Calculated properties

- β-Si3N4 (P63/m), Nb on Si's site, charge 0, spin 1/2, about Cs symmetry, nucleus: Si with 4 N at 1.70 to 1.73 Å, 3.2 Å from the atom with the most spin: DD-PBE0 on HSE06 geometries N↑ − N↓ in the atom's Voronoi cell 0.007 electrons
- alpha-quartz SiO2 (P3221), B on Si's site next to P on Si's site, net spin 1 μB at charge -1 and 0 μB at charge -2, in a metastable form at charge -2: r²SCAN (remark: one charge is never the lowest (negative U); the pair isn't bound at some charges; such values missed their lab check) energy released on relaxing charge state -1 from the equilibrium geometry of charge state -2 to its own 2.12 eV, electron–phonon coupling strength (Huang–Rhys factor) in charge state -1, from the geometry of charge state -2 46, energy of the effective phonon mode at charge -1, 1D configuration coordinate for the -1/-2 transition 41 meV, energy released on relaxing charge state -2 from the equilibrium geometry of charge state -1 to its own 2.08 eV, electron–phonon coupling strength (Huang–Rhys factor) in charge state -2, from the geometry of charge state -1 64, energy of the effective phonon mode at charge -2, 1D configuration coordinate for the -1/-2 transition 28 meV
- Si(001)-2×1 with adsorbed H on all spectator sites, band of the symmetric C-H stretch of CH3 bonded to Si (one mode per cell) at the reacting site after the step SiH3CH3(g) → SiH2CH3* + H* (at the two atoms of one dimer (bare Ge and bare Ge)), 2.4 nm² cell: rev-vdW-DF2 (remark: not checked against measurements; the product may have lower forms) infrared intensity per cell for polarization perpendicular to the surface 0.1 km/mol
- monoclinic ZrO2 (P21/c), Cl on O's site next to Ga on Zr's site, charge 0, on the O site with 3 Zr at 2.05 to 2.16 Å, atom: Cl with 1 Ga at 2.31 Å, 2 Zr at 2.49 to 2.53 Å and 7 O at 2.70 to 2.97 Å, part of the defect: HSE06 ΔSCF on r²SCAN geometries (remark: such values missed their lab check, which had only other elements) Cl 2p XPS chemical shift vs. Cl on the O site (q = +1) -0.40 eV
- vapor-phase ligand metathesis of RuF5 with SiCl4 giving RuClF4 and SiCl3F: PBE0-D3(BJ)//ωB97X-D3(BJ) (remark: not checked against measurements) Δ_rH(298 K) -110.5 kJ/mol
- La-doped Pbcn HfO2 with 6.25% of the cation sites substituted, charge-compensating vacancies on 1.56% of the O sites and additional uncompensated vacancies on 1.56% of the O sites, stress-free, one quasi-random Hf30La2O62 cell: r²SCAN+rVV10 (remark: not checked against measurements) shortest pseudocubic lattice parameter 4.956 Å, median of the three pseudocubic lattice parameters 5.213 Å, longest pseudocubic lattice parameter 5.677 Å
- magnesium oxide (MgO) (Fm-3m, No. 225), pair made of a Ti-on-Mg substitution and a Sc-on-Mg substitution, charge 0, spin 3/2, about C2v symmetry, nucleus: Ti with 6 O at 2.17 to 2.23 Å, part of the defect and with the most spin: DD-PBE0 on HSE06 geometries (remark: transition-metal guests' couplings missed their lab check; much of the isotropic part may be the PAW potential's error; the orbital term is left out, and may be large) A_iso(⁴⁷Ti) 25.7 MHz
- gaseous YMe3, name: trimethylyttrium: binary-encounter-Bethe (BEB) theory on G0W0 levels//ωB97X-D3(BJ) (remark: not checked against measurements) electron-impact ionization rate constant (Maxwellian EEDF, T_e = 2 eV) 8.9e-16 m³/s, electron-impact ionization rate constant (Maxwellian EEDF, T_e = 3 eV) 5.8e-15 m³/s, electron-impact ionization rate constant (Maxwellian EEDF, T_e = 5 eV) 3.1e-14 m³/s, electron-impact ionization rate constant (Maxwellian EEDF, T_e = 10 eV) 1.4e-13 m³/s